r2SCAN+rVV10 predicts that a film of rhombohedral PdCoO2(01-12) on tetragonal CaWO4(112) has a d_min (film–substrate) of 1.85 angstrom and a dipole potential step across the interface of 0.194 eV.